Computed values

At the GGA-PBE level, Ba2SnTiO6 (space group P4/mmm) (+0.5% uniaxial deformation along [100]) shows an E_strain of 0.221 meV/atom and an axial stress under uniaxial loading (tensile positive) of 0.999 GPa. At the MACE-MPA-0+D3(BJ) (machine-learned potential) level, ordered W0.25Mo0.75S2 (space group Imm2) (+2.4% (010) biaxial strain, out-of-plane dimension fixed) shows an E_strain of 21.56 meV/atom and an average in-plane normal stress (+ tensile, − compressive) of 7.539 GPa. At the DFT-LDA level, Cd6S3Se2Te (space group P31m) (-3% uniaxial deformation along [1-100]) shows an E_strain of 3.746 meV/atom and an axial stress under uniaxial loading (tensile positive) of -1.488 GPa. At the GGA-PBE level, ordered Mg0.5Cd0.5S (space group P3m1) (-0.5% uniaxial deformation along [1-100]) shows an E_strain of 0.124 meV/atom and an axial stress under uniaxial loading (tensile positive) of -0.253 GPa. At the MACE-MPA-0 (machine-learned potential) level, Ni3ISn2N (space group R3m) (-0.5% uniaxial strain along [1-100]) shows an E_strain of 0.054 meV/atom and an axial stress under uniaxial loading (tensile positive) of -0.203 GPa. According to GGA-PBEsol, ordered CdS0.6Se0.4 (space group R3m) ((0001) plane strained biaxially by -1%) has an E_strain of 1.533 meV/atom and an average in-plane normal stress (+ tensile, − compressive) of -0.948 GPa. At the PET-MAD-S 1.6 (machine-learned potential) level, ZrAgGe (space group I4/mmm) (-0.5% uniaxial deformation along [110]) shows an E_strain of 0.335 meV/atom and an axial stress under uniaxial loading (tensile positive) of -1.214 GPa. At the CHGNet 0.3.0 (machine-learned potential) level, CrTaO4 (space group I41md) (+2.4% biaxial strain in the (110) plane) shows an E_strain of 8.005 meV/atom and an average in-plane normal stress (+ tensile, − compressive) of 4.830 GPa. According to GGA-PBEsol, PbSiGe2 (space group P-4m2) (+2.4% uniaxial strain along [100], other dimensions held) has an E_strain of 4.156 meV/atom and an axial stress under uniaxial loading (tensile positive) of 2.107 GPa. According to GGA-PBEsol, tetragonal tungsten trioxide (space group P4/nmm) (-1.5% (100) biaxial strain, out-of-plane dimension fixed) has an E_strain of 8.944 meV/atom and an average in-plane normal stress (+ tensile, − compressive) of -6.681 GPa. According to MACE-MPA-0+D3(BJ) (machine-learned potential), CaMg2PBi (space group P3m1) (+3.6% biaxial strain in the (11-20) plane, other dimensions held) has an E_strain of 20.52 meV/atom and an average in-plane normal stress (+ tensile, − compressive) of 3.379 GPa. According to MACE-MPA-0 (machine-learned potential), GeSi3C6 (space group Cm) (+2% biaxial strain in the (001) plane) (remark: doubtful: this method may have relaxed the cell to another structure than the given one) has an E_strain of 4.703 meV/atom and an average in-plane normal stress (+ tensile, − compressive) of 3.518 GPa. According to BLYP+D3, ordered Ga0.75Al0.25N (space group P3m1) ((10-10) plane strained biaxially by +0.5%) (remark: doubtful: it includes the strain energy of another functional's geometry) has an E_strain of -2.935 meV/atom. At the GGA-PBE level, HgTe (space group P3221) (+0.5% biaxial strain in the (0001) plane) shows an E_strain of 0.085 meV/atom and an average in-plane normal stress (+ tensile, − compressive) of 0.075 GPa. At the PBE+D3(BJ) level, BiSbSeTe2 (space group P2_1/m) (+2.4% (010) biaxial strain, out-of-plane dimension fixed) shows an E_strain of 8.138 meV/atom and an average in-plane normal stress (+ tensile, − compressive) of 1.582 GPa. At the SevenNet-l3i5 (machine-learned potential) level, hexagonal niobium diboride (under uniaxial strain of +2% in the [0001] direction, other dimensions fixed) shows an E_strain of 4.622 meV/atom and an axial stress under uniaxial loading (tensile positive) of 7.655 GPa. According to DFT-LDA, CuAu-I-type GaAs0.5Sb0.5 (+1.5% uniaxial deformation along [001]) has an E_strain of 1.204 meV/atom and an axial stress under uniaxial loading (tensile positive) of 1.080 GPa. According to PET-MAD-S 1.6 (machine-learned potential), SnGeSi12 (space group R3m) (-1.5% biaxial strain in the (0001) plane) has an E_strain of 5.479 meV/atom and an average in-plane normal stress (+ tensile, − compressive) of -2.848 GPa. At the GFN1-xTB (tight binding) level, Ga4PN3 (space group P-43m) (-2% biaxial strain in the (111) plane) shows an E_strain of 7.035 meV/atom and an average in-plane normal stress (+ tensile, − compressive) of -3.824 GPa. According to GGA-PBEsol, ordered Ga0.5Al0.5Sb0.75P0.25 (space group P3m1) (+3% (0001) biaxial strain, out-of-plane dimension fixed) has an E_strain of 19.39 meV/atom and an average in-plane normal stress (+ tensile, − compressive) of 3.739 GPa. According to PET-OMat-S (machine-learned potential), Cd2TeSe (space group P-4m2) (-2.4% biaxial strain in the (110) plane) has an E_strain of 5.027 meV/atom and an average in-plane normal stress (+ tensile, − compressive) of -1.017 GPa. At the PBE+D3(BJ) level, LiNbO3-type magnesium metasilicate (-0.8% uniaxial deformation along [1-100]) shows an E_strain of 0.711 meV/atom and an axial stress under uniaxial loading (tensile positive) of -3.323 GPa. At the GFN1-xTB (tight binding) level, zinc-blende GaN (space group F-43m) (+1.5% uniaxial strain along [111]) shows an E_strain of 1.507 meV/atom and an axial stress under uniaxial loading (tensile positive) of 2.480 GPa. According to GFN1-xTB (tight binding), ordered Si0.5Sn0.5 (space group F-43m) (-1% uniaxial deformation along [111]) has an E_strain of 0.622 meV/atom and an axial stress under uniaxial loading (tensile positive) of -0.742 GPa. According to PET-OMat-S (machine-learned potential), HoAs (space group Fm-3m) (+1.5% biaxial strain in the (110) plane) (remark: not the ground state) has an E_strain of 5.025 meV/atom and an average in-plane normal stress (+ tensile, − compressive) of 2.168 GPa. At the r²SCAN level, CaSn3Se2S2 (space group P4/mmm) (+2% (001) biaxial strain, out-of-plane dimension fixed) shows an E_strain of 8.958 meV/atom and an average in-plane normal stress (+ tensile, − compressive) of 2.630 GPa. According to GGA-PBE, Ti2Ta2NbCo5 (space group P4/mmm) (-1.5% biaxial strain in the (110) plane) (remark: doubtful) has an E_strain of 3.669 meV/atom. According to PET-OMAD-S (machine-learned potential), TiTa (space group Cmmm) (-0.8% uniaxial deformation along [100]) has an E_strain of 0.132 meV/atom and an axial stress under uniaxial loading (tensile positive) of -0.298 GPa. According to SevenNet-l3i5 (machine-learned potential), Au3Ag5 (space group Pm) (-1% uniaxial strain along [100]) has an E_strain of 0.349 meV/atom and an axial stress under uniaxial loading (tensile positive) of -0.618 GPa. At the PET-OMAD-S+D3(BJ) (machine-learned potential) level, ferroelectric lithium tantalate (space group R3c) ((11-20) plane strained biaxially by -1.2%) shows an E_strain of 2.841 meV/atom and an average in-plane normal stress (+ tensile, − compressive) of -3.760 GPa. At the EAM (force field) level, CoFe (space group Cmmm) (-3% (001) biaxial strain, out-of-plane dimension fixed) shows an E_strain of 31.03 meV/atom and an average in-plane normal stress (+ tensile, − compressive) of -15.83 GPa. At the r²SCAN+D3(BJ) level, ordered MoS1.75Se0.25 (space group Cm) (+1.5% uniaxial deformation along [010]) shows an E_strain of 2.466 meV/atom and an axial stress under uniaxial loading (tensile positive) of 2.990 GPa.